crystal	space group	functional	me* [m₀]
Al2InP3	P3m1, trigonal	PBEsol	0.34